Calculated properties

r2SCAN predicts that monoclinic Ag1 Ge2 Mg1 O6 (space group #15) has an Ag 4d electron count per atom (filled states) of 9.4, an occupied Ag 4d band center relative to the valence band maximum of -2.93 eV, a Ge 4s electron count per atom (filled states) of 0.5, an occupied Ge 4s band center relative to the valence band maximum of -8.17 eV, a Ge 4p electron count per atom (filled states) of 1.0 and an occupied Ge 4p band center relative to the valence band maximum of -5.01 eV.
r2SCAN+rVV10 gives monoclinic C13H9NO2 (space group #4) a C 2p electron count per atom (filled states) of 2.7, an occupied C 2p band center relative to the valence band maximum of -5.16 eV, a H 1s electron count per atom (filled states) of 0.7, an occupied H 1s band center relative to the valence band maximum of -6.41 eV, an O 2p electron count per atom (filled states) of 4.3 and an occupied O 2p band center relative to the valence band maximum of -4.51 eV.
r2SCAN predicts that monoclinic As4 Ni1 Pd3 Zr3 (space group #6) has an As 4s electron count per atom (filled states) of 1.6, a DOS-weighted average of E − E_F over occupied As 4s states of -12.07 eV, an As 4p electron count per atom (filled states) of 3.7 and a DOS-weighted average of E − E_F over occupied As 4p states of -4.14 eV.
r2SCAN+rVV10 predicts that C16H14N4O5 (space group P-1) has a C 2p electron count per atom (filled states) of 2.7, an occupied C 2p band center relative to the valence band maximum of -5.16 eV, a H 1s electron count per atom (filled states) of 0.6, an occupied H 1s band center relative to the valence band maximum of -6.81 eV, an O 2p electron count per atom (filled states) of 4.8 and an occupied O 2p band center relative to the valence band maximum of -4.34 eV.
r2SCAN predicts that cubic Al12 Rh1 Sc4 (space group #229) has a Sc 3d electron count per atom (filled states) of 2.1, a DOS-weighted average of E − E_F over occupied Sc 3d states of -1.95 eV, a Rh 4d electron count per atom (filled states) of 8.6, a DOS-weighted average of E − E_F over occupied Rh 4d states of -3.42 eV, an Al 3p electron count per atom (filled states) of 2.2 and a DOS-weighted average of E − E_F over occupied Al 3p states of -3.49 eV.
r2SCAN predicts that tetragonal Al2 La1 Mg9 (space group #141) has a La 5d electron count per atom (filled states) of 2.8, a DOS-weighted average of E − E_F over occupied La 5d states of -1.38 eV, a La 4f electron count per atom (filled states) of 0.1, a DOS-weighted average of E − E_F over occupied La 4f states of -0.90 eV, an Al 3p electron count per atom (filled states) of 3.7 and a DOS-weighted average of E − E_F over occupied Al 3p states of -2.52 eV.
r2SCAN gives CsAu (space group Cmcm) a Cs 5p electron count per atom (filled states) of 6.0, an occupied Cs 5p band center relative to the valence band maximum of -9.66 eV, an Au 5d electron count per atom (filled states) of 9.9 and an occupied Au 5d band center relative to the valence band maximum of -3.23 eV.
r2SCAN predicts that LaTc2C2 (space group Fddd) has a La 5d electron count per atom (filled states) of 2.1, a La 4f electron count per atom (filled states) of 0.2, a DOS-weighted average of E − E_F over occupied La 4f states of -1.67 eV, a Tc 4d electron count per atom (filled states) of 6.0, a DOS-weighted average of E − E_F over occupied Tc 4d states of -2.87 eV and a C 2p electron count per atom (filled states) of 3.1.
r2SCAN+rVV10 gives monoclinic Ac1 K3 La2 S6 (space group #12) an Ac 5f electron count per atom (filled states) of 0.5, an occupied Ac 5f band center relative to the valence band maximum of -1.68 eV, a S 3p electron count per atom (filled states) of 4.9 and an occupied S 3p band center relative to the valence band maximum of -0.88 eV.
r2SCAN gives cubic Sc1 V1 Zn4 (space group #216) a Sc 3d electron count per atom (filled states) of 2.2, a DOS-weighted average of E − E_F over occupied Sc 3d states of -1.69 eV, a V 3d electron count per atom (filled states) of 4.1, a DOS-weighted average of E − E_F over occupied V 3d states of -1.23 eV, a Zn 3d electron count per atom (filled states) of 10 and a DOS-weighted average of E − E_F over occupied Zn 3d states of -7.52 eV.
r2SCAN gives trigonal La2 Pd6 Sn1 (space group #164) a Sn 5s electron count per atom (filled states) of 1.3, a DOS-weighted average of E − E_F over occupied Sn 5s states of -8.14 eV, a Sn 5p electron count per atom (filled states) of 2.6 and a DOS-weighted average of E − E_F over occupied Sn 5p states of -3.49 eV.
r2SCAN gives tetragonal B2 Co1 Ir1 N2 Y2 (space group #115) a B 2p electron count per atom (filled states) of 2.3, a DOS-weighted average of E − E_F over occupied B 2p states of -4.80 eV, a N 2p electron count per atom (filled states) of 4.1 and a DOS-weighted average of E − E_F over occupied N 2p states of -4.48 eV.
r2SCAN gives MnCo5 (space group Cmmm) a Mn 3d electron count per atom (filled states) of 5.8, a DOS-weighted average of E − E_F over occupied Mn 3d states of -2.41 eV, a Co 3d electron count per atom (filled states) of 7.7 and a DOS-weighted average of E − E_F over occupied Co 3d states of -3.10 eV.
r2SCAN+U gives monoclinic F13 Mo2 Na5 (space group #12) a Mo 4d electron count per atom (filled states) of 3.4, an occupied Mo 4d band center relative to the valence band maximum of -3.63 eV, a F 2p electron count per atom (filled states) of 5.6 and an occupied F 2p band center relative to the valence band maximum of -3.81 eV.
r2SCAN predicts that hexagonal Al9 Fe1 Sr1 (space group #194) has a Fe 3d electron count per atom (filled states) of 7.3, a DOS-weighted average of E − E_F over occupied Fe 3d states of -1.57 eV, an Al 3p electron count per atom (filled states) of 2.2 and a DOS-weighted average of E − E_F over occupied Al 3p states of -3.57 eV.
r2SCAN gives TiNb4Mo3 (space group Pmmm) a Ti 3d electron count per atom (filled states) of 2.8, a DOS-weighted average of E − E_F over occupied Ti 3d states of -1.32 eV, a Nb 4d electron count per atom (filled states) of 4.2, a DOS-weighted average of E − E_F over occupied Nb 4d states of -1.99 eV, a Mo 4d electron count per atom (filled states) of 5.3 and a DOS-weighted average of E − E_F over occupied Mo 4d states of -1.99 eV.
r2SCAN+rVV10 predicts that monoclinic Br1 Cl1 I1 Nb1 O1 (space group #5) has a Br 4p electron count per atom (filled states) of 5.2, an occupied Br 4p band center relative to the valence band maximum of -2.15 eV, a Cl 3p electron count per atom (filled states) of 5.4 and an occupied Cl 3p band center relative to the valence band maximum of -3.04 eV.
r2SCAN+rVV10 predicts that monoclinic Ba6 I3 P2 Rh1 (space group #12) has a Ba 5p electron count per atom (filled states) of 6.0, an occupied Ba 5p band center relative to the valence band maximum of -12.74 eV, a Rh 4d electron count per atom (filled states) of 9.2, an occupied Rh 4d band center relative to the valence band maximum of -0.48 eV, a P 3p electron count per atom (filled states) of 5.0 and an occupied P 3p band center relative to the valence band maximum of -0.38 eV.
r2SCAN gives monoclinic cesium lithium tungstate (space group #9) a Cs 5p electron count per atom (filled states) of 6.0, an occupied Cs 5p band center relative to the valence band maximum of -5.83 eV, a W 5d electron count per atom (filled states) of 3.2, an occupied W 5d band center relative to the valence band maximum of -3.01 eV, an O 2p electron count per atom (filled states) of 4.9 and an occupied O 2p band center relative to the valence band maximum of -1.50 eV.
r2SCAN predicts that orthorhombic As1 Ni5 Pt6 (space group #71) has a Ni 3d electron count per atom (filled states) of 8.7, a DOS-weighted average of E − E_F over occupied Ni 3d states of -1.98 eV, a Pt 5d electron count per atom (filled states) of 9.0, a DOS-weighted average of E − E_F over occupied Pt 5d states of -3.76 eV, an As 4s electron count per atom (filled states) of 1.7 and a DOS-weighted average of E − E_F over occupied As 4s states of -11.97 eV.
r2SCAN predicts that tetragonal Ba5 Er8 O21 Zn4 (space group #87) has a Ba 5p electron count per atom (filled states) of 5.9, an occupied Ba 5p band center relative to the valence band maximum of -11.08 eV, an Er 5d electron count per atom (filled states) of 1.3, an occupied Er 5d band center relative to the valence band maximum of -2.79 eV, a Zn 3d electron count per atom (filled states) of 9.9 and an occupied Zn 3d band center relative to the valence band maximum of -4.93 eV.
r2SCAN+U gives monoclinic O11 Sr4 V4 (space group #6) a V 3d electron count per atom (filled states) of 3.1, an occupied V 3d band center relative to the valence band maximum of -3.61 eV, an O 2p electron count per atom (filled states) of 5.1 and an occupied O 2p band center relative to the valence band maximum of -4.27 eV.
r2SCAN gives Ca2Au3Ge (space group Pmm2) an Au 5d electron count per atom (filled states) of 9.8, a DOS-weighted average of E − E_F over occupied Au 5d states of -4.68 eV, a Ge 4s electron count per atom (filled states) of 1.7, a DOS-weighted average of E − E_F over occupied Ge 4s states of -8.60 eV, a Ge 4p electron count per atom (filled states) of 3.5 and a DOS-weighted average of E − E_F over occupied Ge 4p states of -2.76 eV.
r2SCAN predicts that tetragonal Co2 Cu1 Si2 (space group #127) has a Co 3d electron count per atom (filled states) of 8.1, a DOS-weighted average of E − E_F over occupied Co 3d states of -2.32 eV, a Cu 3d electron count per atom (filled states) of 9.7, a DOS-weighted average of E − E_F over occupied Cu 3d states of -3.55 eV, a Si 3p electron count per atom (filled states) of 3.0 and a DOS-weighted average of E − E_F over occupied Si 3p states of -5.33 eV.